DFT results

## bare TiN(100), reaction HfCl4 → HfCl3* + Cl*, 1.16 nm² cell
optB88-vdW//r²SCAN+rVV10 results
remark: not checked against measurements
ΔE, separated reactants → adsorbed products: -1.93 eV

## gaseous W(OMe)4, name: tetramethoxotungsten
PBE0-D3(BJ)//ωB97X-D3(BJ) results
remark: not checked against measurements
IP_vert: 6.61 eV
adiabatic IP: 5.90 eV
adiabatic electron affinity: 0.26 eV
anion vertical electron detachment energy (VEDE): 1.08 eV

## m-HfO2, substitutional Si impurity at the Hf site, M_tot = 1 μ_B at q = +1, M_tot = 0 μ_B at q = 0
DD-r²SCAN results
remark: such barriers missed their lab check, and real ones can be far lower
Eb,n (classical, CC diagram, q = +1 before capture): 1.72 eV

## non-crystalline In-Zn oxide of metal composition In:Zn = 1:1, O atom (bonded to 2 In and 1 Zn; 3.97 Å from the defect) at an O vacancy holding one H (charge +1; as H on metal; the missing O was bonded to 1 In and 3 Zn; nearest metals Zn at 1.7 Å, In at 2.2 Å, Zn at 2.4 Å, Zn at 2.5 Å and In at 3.3 Å)
r2SCAN results
remark: not checked against measurements; a learned potential made the glass; without the cell's charged background, about 0.2 eV higher per unit of positive charge; with the core hole its sign may differ
initial-state O 1s core-level binding energy shift relative to the O average in the defect-free film: -0.51 eV
defect-induced initial-state shift in the O 1s binding energy of the same atom: 0.02 eV

## isolated neutral Sr–Hf diatomic system, minimum-energy electronic state among those found
scalar-relativistic r²SCAN results
energy difference ΔE between the second-lowest and lowest electronic configurations found at a separation of 1.8 Å: 0.15 eV
energy difference ΔE between the second-lowest and lowest electronic configurations found at a separation of 2 Å: 0.31 eV
energy difference ΔE between the second-lowest and lowest electronic configurations found at a separation of 2.2 Å: 0.26 eV
energy difference ΔE between the second-lowest and lowest electronic configurations found at a separation of 2.4 Å: 0.29 eV
energy difference ΔE between the second-lowest and lowest electronic configurations found at a separation of 2.6 Å: 0.13 eV
energy difference ΔE between the second-lowest and lowest electronic configurations found at a separation of 2.8 Å: 0.11 eV

## amorphous mixed oxide of indium, gallium and zinc in the atomic proportions 1:4:1, O atom (bonded to 1 In and 2 Ga; 3.10 Å from the defect) at an O vacancy (charge 0; the missing O was bonded to 3 Ga; nearest metals Ga at 1.5 Å, Ga at 1.7 Å, Ga at 2.3 Å, Ga at 3.1 Å and Zn at 3.1 Å)
HSE06 on r²SCAN geometries results
remark: such values missed their lab check; a learned potential made the glass
C_Q(¹⁷O): 5.85 MHz

## amorphous mixed oxide of indium, gallium and zinc in the atomic proportions 2:3:1, O atom (bonded to 1 In, 1 Ga and 1 Zn; 3.07 Å from the defect) at interstitial H (charge -1; as H on metal; nearest metals Zn at 1.6 Å, Ga at 2.6 Å, Ga at 2.7 Å, Ga at 3.1 Å and Ga at 3.1 Å)
r2SCAN results
remark: such values missed their lab check; a learned potential made the glass; usually not the lowest form at this charge
C_Q(¹⁷O): -4.98 MHz
electric field gradient asymmetry parameter: 0.42

## bimolecular gas-phase exchange MoOCl3 + SiH2I2 → MoOCl2I + SiH2ClI
ωB97M-V//ωB97X-D3(BJ) results
Eckart-barrier tunneling enhancement factor at the highest saddle point at 100 °C: 1
Eckart-barrier tunneling enhancement factor at the highest saddle point at 200 °C: 1
Eckart-barrier tunneling enhancement factor at the highest saddle point at 300 °C: 1
Eckart-barrier tunneling enhancement factor at the highest saddle point at 400 °C: 1

## one additional Ga atom in an amorphous borosilicate network with four B atoms per 15 Si atoms, q = +1, midgap Fermi level, mean over the most stable site in each supercell
r2SCAN results
remark: not checked against measurements; the glass is a bond-switching model
solution energy relative to bulk Ga: 1.07 eV
solution energy referenced to the isolated Ga atom: -1.77 eV

## lone iridium (Ir) atom on free-standing pristine monolayer 1H-MoS2, lattice stretched 6% in both in-plane directions
HSE06+rVV10 on r²SCAN+rVV10 geometries results
remark: not checked against measurements; a trap on the path costs more to leave
penetration barrier through the sheet from the landing site: 0.58 eV

## symmetrical Σ = 13 (320)[001] tilt boundary in f.c.c. iridium
PBEsol with spin–orbit coupling + Landauer transport results
remark: the same calculation in r2SCAN missed its lab check
areal resistance: 0.393 fΩ m²
mean reflection coefficient for electrons: 43.4 %
specific Landauer conductance (per unit area): 1.103 ×10¹⁵ S/m²

## amorphous mixed oxide of indium, gallium and zinc in the atomic proportions 1:2:1, Ga atom (bonded to 4 O; 3.33 Å from the defect) at an O vacancy holding one H (charge -1; as H on metal; the missing O was bonded to 1 In, 1 Ga and 1 Zn; nearest metals In at 2.0 Å, Zn at 2.1 Å, Ga at 2.6 Å, Ga at 3.2 Å and Zn at 3.5 Å)
HSE06 on r²SCAN geometries results
remark: such values missed their lab check; a learned potential made the glass; metals trap two of the electrons, and in HSE06 such forms are almost never as stable as charge +1; includes a lasting rearrangement of the glass
C_Q(⁷¹Ga): 10.0 MHz

## amorphous InGaZnO4 of low density (5.53 g/cm³), 24 In atoms, defect-free, quenched sample 8
LAK on r²SCAN geometries results
remark: such values missed their lab check, which had only other elements; a learned potential made the glass
mean absolute ¹¹⁵In quadrupolar coupling constant C_Q over all sites: 206 MHz
site-averaged magnitude of the ¹¹⁵In NMR quadrupolar coupling C_Q (13 sites with 5 O in the first coordination shell): 227 MHz
site-averaged magnitude of the ¹¹⁵In NMR quadrupolar coupling C_Q (10 sites with 6 O in the first coordination shell): 186 MHz

## isolated neutral C–Zn diatomic system, energy: CM frame, scattering: classical, potential: repulsive part, state: lowest found
scalar-relativistic CCSD(T) results
remark: not checked against measurements
MTCS at 100 eV: 2.04 Å²
MTCS at 300 eV: 1.12 Å²
MTCS at 1000 eV: 0.534 Å²
MTCS at 3000 eV: 0.220 Å²

## a-SiC:H with 42 at.% H (modeled as Si40C44H60), reaction Si-H + H2O → Si-OH + H2 of one molecule with one Si-H bond, evaluated at one typical 1.48 Å bond, with the attacked Si centre forming one Si–H bond (1.48 Å) and three Si–C bonds (1.87, 1.89, 1.90 Å), and the displaced H linked to 1 Si
r²SCAN+rVV10 results
remark: the glass is a bond-switching model; other bonds change too
transition-state ΔZPE with respect to the free molecule and the bare glass: 0.02 eV

## scission of chemisorbed CH3CH2CH into adsorbed CH3CH2C and adsorbed H on CsCl-type RuSi(110) with Ru/Si termination
optB88-vdW//rev-vdW-DF2 results
remark: the same calculation in rev-vdW-DF2 missed its lab check
intrinsic activation energy of the surface step, from the adsorbed reactant: 0.20 eV

## a-SiO2/a-InGaZnO4 interface with a nearby oxygen vacancy, site in the amorphous InGaZnO4 film, 1.3 Å off interface 1, bonds to 1 gallium and 2 indium
HSE06 results
remark: one site in one model; a metastable level; the glass itself may hold the carrier; not converged with the cell's size; this method missed its lab check
trap energy ET − EV for the +1/0 transition, with respect to the a-InGaZnO4 valence band: 2.14 eV
Ec − E(+1/0), amorphous InGaZnO4: 0.48 eV
trap energy ET − EV for the +1/0 transition, with respect to the a-SiO2 valence band: 2.52 eV
Ec − E(+1/0), amorphous SiO2: 4.96 eV

## SrTiO3 perovskite, (001) film clamped to the lattice of SrMoO3, space group Ima2, pseudocubic axes a ≤ b
LDA results
remark: not checked against measurements; the cell is polar, so this may be a frozen ferroelectric's response; omits the quantum motion that keeps real SrTiO3 non-polar
polarization estimated from nominal ionic charges: 20.4 μC cm⁻²

## the gas-phase reaction GaMe2(NC4H8) → GaMe2 + NC4H8, NC4H8: pyrrolidino
a collision-limit estimate on CCSD(T)//PBE0-D3(BJ) results
remark: not checked against measurements
upper-limit estimate of log10(k∞ / s⁻¹) at T = 200 °C: -18.4
upper-limit estimate of log10(k∞ / s⁻¹) at T = 300 °C: -11.8
upper-limit estimate of log10(k∞ / s⁻¹) at T = 400 °C: -7.1

## Ge dangling bond backed by two Si and one Ge near the interface of SiO2 on relaxed Si0.25Ge0.75(001), 0.9 Å into the Si0.25Ge0.75 from interface 1, total charge +1, reaction: Ge-H + H in a bond of the channel → bare Ge + H2
HISS results
remark: one path at one site in one model; the same calculation in HSE06 missed its lab check
forward energy barrier: 1.39 eV
Ea,rev: 0.63 eV
reaction energy (negative = exothermic): 0.76 eV

## the reaction Al(CH3)2F* → Al(CH3)2* + F* on Mo(321)
RPBE//rev-vdW-DF2 results
remark: this method puts whole depositions too far uphill
ΔrE for separately adsorbed species: -0.46 eV

## Ru(EtCp)2 adsorbed on Ru(0001), with a full layer of H in fcc hollows, coverage 0.99 per nm², intact
vdW-DF2 results
remark: not checked against measurements
electronic adsorption energy ΔE_ads, exothermic negative: -0.86 eV

## gaseous NiO, partial pressure 10 Pa in 100 Pa of N2
unimolecular rate theory on r²SCAN-D4//PBE0-D3(BJ) results
remark: the same calculation in ωB97M-V missed its lab check on main-group rates; a ground state's spin is unsure
upper-limit log10 k_tot (k_tot in s⁻¹), single-step unimolecular dissociation, all channels, 100 °C: -50.5
upper-limit log10 k_tot (k_tot in s⁻¹), single-step unimolecular dissociation, all channels, 200 °C: -38.4
upper-limit log10 k_tot (k_tot in s⁻¹), single-step unimolecular dissociation, all channels, 300 °C: -30.5
upper-limit log10 k_tot (k_tot in s⁻¹), single-step unimolecular dissociation, all channels, 400 °C: -25.0

## the gas-phase reaction WF6 + H2O → WF5(OH) + HF
transition-state theory on r²SCAN-D4//PBE0-D3(BJ) results
remark: not checked against measurements; the barrier from the reactants' complex may be much higher
log10(k′/s⁻¹), with k′ the pseudo-first-order rate constant at 100 Pa co-reactant and 200 °C: -4.1
log10(k′/s⁻¹), with k′ the pseudo-first-order rate constant at 100 Pa co-reactant and 300 °C: -2.9
log10(k′/s⁻¹), with k′ the pseudo-first-order rate constant at 100 Pa co-reactant and 400 °C: -2.0

## gas-phase dissociation HfF4(thf)⁻ → HfF3(thf)⁻ + F, thf: tetrahydrofuran
ωB97M-V//ωB97X-D3(BJ) results
remark: not checked against measurements; the ion is at best metastable; a dipole-bound anion wouldn't show in this basis
dissociation energy D_0: 6.09 eV

## single B-for-Al substitution 4.9 Å under the mixed Al–Sc termination of Al3Sc(111)
BEEF-vdW on rescaled rev-vdW-DF2 geometries results
remark: the same calculation in rev-vdW-DF2 missed its lab check on pure metals
formation energy of substitutional B at the Al site relative to BH3(g) − 3/2 H2(g) and Al(s): 1.21 eV

## F-43m GaAs containing 3.4×10²⁰ cm⁻³ of Ge_As defects (1.56% of As sites), neutral dopants in a periodic supercell, undoped r2SCAN lattice parameters, without SOC
TASK on r²SCAN geometries results
remark: the same calculation in HSE06 missed its lab check
calculated energy gap change of the dopant-free host with an equal number of holes in a homogeneous neutralizing background: 0.004 eV
absorption-edge upshift ΔE (undoped host + jellium, same hole concentration p): 0.288 eV
Drude effective mass of the pure host with as many valence-band holes on a homogeneous negative background: 0.385 mₑ
bare plasma energy of the undoped host with the same number of holes in jellium: 1.11 eV

## hydroxylated m-ZrO2(-111) with 4.5 bridging OH/nm², reaction O-H* + Ru(EtCp)2 → O-Ru(EtCp)* + EtCpH (Ru(EtCp)2 = bis(ethylcyclopentadienyl)ruthenium) at a full inhibitor layer of aniline (bound by aniline + OH* → C6H6N* + H2O; 2.3 per nm²), surface cell area 1.33 nm²
ωB97M-V//r²SCAN+rVV10 results
remark: not checked against measurements
ΔE, separated reactants → separated products: 1.53 eV

## β-Ga2O3 (space group C2/m), Cr on Ga's site, on the Ga site with 4 O neighbours at a mean 1.84 Å, net spin 0 μB at charge +3 and 1 μB at charge +2
r2SCAN results
remark: one charge would lose its carrier to a band; this method missed its lab check
triple donor level (3+/2+) above Ev: -0.05 eV
triple donor level (3+/2+) below Ec: 3.07 eV

## non-crystalline Ga-Zn oxide of metal composition Ga:Zn = 5:1, Ga atom (bonded to 5 O; 3.82 Å from the defect) at an O vacancy holding one H (charge +1; as H on metal; the missing O was bonded to 3 Ga; nearest metals Ga at 1.7 Å, Ga at 1.8 Å, Ga at 2.2 Å, Ga at 3.5 Å and Ga at 3.5 Å)
r2SCAN results
remark: not checked against measurements; a learned potential made the glass; without the cell's charged background, about 0.2 eV higher per unit of positive charge; with the core hole its sign may differ
initial-state Ga 1s core-level binding energy shift relative to the Ga average in the defect-free film: 0.58 eV
defect-induced initial-state shift in the Ga 1s binding energy of the same atom: 0.40 eV

## the reaction CHNH2* → CHNH* + H* on Si-terminated ZrSi2(021) (axes c < a < b)
harmonic transition-state theory on optB88-vdW//rev-vdW-DF2 results
remark: the same calculation in rev-vdW-DF2 missed its lab check on barriers
log10(kf/s⁻¹) at 200 °C: 6.0
log10(kf/s⁻¹) at 300 °C: 7.2
log10(kf/s⁻¹) at 400 °C: 8.1
common logarithm of the rate constant of the back reaction in s⁻¹ per site, at 300 °C and unit coverages: 3.0

## gas-phase reaction W(C2Me2)(CO)5 → W(CO)5 + butyne, C2Me2: 2-butyne, butyne: 2-butyne
a collision-limit estimate on CCSD(T)//PBE0-D3(BJ) results
remark: not checked against measurements
upper-limit estimate of log10(k∞ / s⁻¹) at T = 200 °C: 3.6
upper-limit estimate of log10(k∞ / s⁻¹) at T = 300 °C: 6.1
upper-limit estimate of log10(k∞ / s⁻¹) at T = 400 °C: 7.8